We ran DFT-PBE on the (100) surface of YNbO4 [P21] (10.2 Å film) (remark: doubtful: it includes the strain energy of another functional's geometry) and found that its surface energy σ is 0.9 J m-2.
When rutile hafnium(IV) oxide(110) surface (13.5 Å thin film) is calculated with SevenNet-0 (machine-learned potential), the surface energy σ is 1.0 J m-2.
When HfSiTa(010) surface [Amm2, no. 38] (5.3 Å thin film) is calculated with DFT-PBE, the surface energy σ is 2.1 J m-2.
When a (010) slab of calcium diantimonide (CaSb2) [P21/m, no. 11] (10.7 Å thin film) is calculated with WC (remark: doubtful), the surface energy σ is 0.7 J m-2.
When β-potassium bismuth disulfide(11-20) surface (10.2 Å thin film) is calculated with r2SCAN+rVV10 (remark: doubtful: it includes the strain energy of another functional's geometry), the surface energy σ is 0.6 J m-2.
When a (11-20) slab of lutetium disilicide (LuSi2) [P6/mmm, no. 191] (4.1 Å thin film) is calculated with PET-OMat-S (machine-learned potential), the surface energy σ is 0.9 J m-2.
We ran LAK on Ge2SeSn2Te3(010) surface [Cm, no. 8] (10.8 Å thin film) (remark: doubtful: it includes the strain energy of another functional's geometry) and found that its surface energy σ is 0.2 J m-2.
We ran DFT-PBE on the (001) surface of HfZr2N3 [I4/mmm] (6.9 Å film) and found that its surface energy σ is 1.4 J m-2.
When a (101) slab of ditantalum silicide (Ta2Si) [I4/mcm, no. 140] (5.9 Å thin film) is calculated with DFT-PBE, the surface energy σ is 2.6 J m-2.
When a (001) slab of disilicon carbide (Si2C) [Fd-3m, no. 227] (6.1 Å thin film) is calculated with DFT-PBE (remark: doubtful: it includes the strain energy of another functional's geometry), the surface energy σ is 0.7 J m-2.
When a (110) slab of wakefieldite (yttrium vanadate) (7.5 Å thin film) is calculated with DFT-PBEsol, the surface energy σ is 0.8 J m-2.
We ran DFT (LDA) on Mn3Pt(10-10) surface [P63/mmc, no. 194] (8.9 Å thin film) (remark: doubtful) and found that its surface energy σ is 3.1 J m-2.
We ran SevenNet-l3i5 (machine-learned potential) on the (010) surface of K2BiSbTe4 [C2/m] (11.2 Å film) and found that its surface energy σ is 0.3 J m-2.
When AlAs5Ga4(100) surface [I-4, no. 82] (9.1 Å thin film) is calculated with DFT-PBEsol (remark: doubtful: it includes the strain energy of another functional's geometry), the surface energy σ is 1.0 J m-2.
When GaSbTi(100) surface [Fdd2, no. 43] (7.9 Å thin film) is calculated with DFT-PBEsol, the surface energy σ is 1.4 J m-2.
We ran DFT-PBE on AlGaInN3(010) surface [Cm, no. 8] (14.7 Å thin film) (remark: doubtful: it includes the strain energy of another functional's geometry) and found that its surface energy σ is 1.5 J m-2.
We ran DFT-PBE on L10-ordered GaMn(110) surface (7.7 Å thin film) and found that its surface energy σ is 1.4 J m-2.
We ran DFT-PBE on the (11-20) surface of HgZnSSe [P3m1] (4.0 Å film) (remark: doubtful: it includes the strain energy of another functional's geometry) and found that its surface energy σ is 0.2 J m-2.
When the (11-20) surface of Ba2AgAuBi2 [P-6m2] (10.0 Å film) is calculated with SevenNet-0 (machine-learned potential), the surface energy σ is 0.4 J m-2.
When GeSiTi(001) surface [C2/c, no. 15] (6.5 Å thin film) is calculated with PW91 (remark: doubtful: it includes the strain energy of another functional's geometry), the surface energy σ is 1.7 J m-2.
We ran DFT-PBEsol on Pb2SSe(11-20) surface [R-3m, no. 166] (8.6 Å thin film) (remark: doubtful: it includes the strain energy of another functional's geometry) and found that its surface energy σ is 0.5 J m-2.
We ran vdW-DF-C09 on Ga2Zr(010) surface [Cmmm, no. 65] (13.0 Å thin film) (remark: doubtful: it includes the strain energy of another functional's geometry) and found that its surface energy σ is 1.6 J m-2.
When AgSb2Y(100) surface [P4/nmm, no. 129] (6.4 Å thin film) is calculated with DFT-PBEsol, the surface energy σ is 1.1 J m-2.
We ran PET-MAD-S 1.6+D3(BJ) (machine-learned potential) on defect stannite zinc indium selenide(101) surface [I-42m, no. 121] (10.2 Å thin film) and found that its surface energy σ is 0.6 J m-2.
When Si8VW3(010) surface [Immm, no. 71] (11.8 Å thin film) is calculated with DFT-PBE, the surface energy σ is 2.4 J m-2.
We ran DFT-r2SCAN on AlNZr2 MAX phase(10-10) surface (5.6 Å thin film) (remark: doubtful: it includes the strain energy of another functional's geometry) and found that its surface energy σ is 2.1 J m-2.
When a (110) slab of niobium monophosphide (NbP) [I41md, no. 109] (8.3 Å thin film) is calculated with PET-OMAD-S+D3(BJ) (machine-learned potential), the surface energy σ is 3.3 J m-2.
We ran PET-OMat-S (machine-learned potential) on MoN2Ti3(010) surface [Imm2, no. 44] (6.2 Å thin film) and found that its surface energy σ is 1.8 J m-2.
We ran LAK on CuPt-ordered AlInP2(11-20) surface (8.1 Å thin film) (remark: doubtful: it includes the strain energy of another functional's geometry) and found that its surface energy σ is 0.8 J m-2.
We ran RPBE on C2NbTa(11-20) surface [R-3m, no. 166] (9.5 Å thin film) (remark: doubtful: it includes the strain energy of another functional's geometry) and found that its surface energy σ is 2.8 J m-2.
When C49 zirconium disilicide(001) surface (9.1 Å thin film) is calculated with PBE+rVV10L (remark: doubtful: it includes the strain energy of another functional's geometry), the surface energy σ is 1.8 J m-2.
When the (11-20) surface of GaAl2Sb3 [P3m1] (6.5 Å film) is calculated with DFT-PBEsol, the surface energy σ is 0.6 J m-2.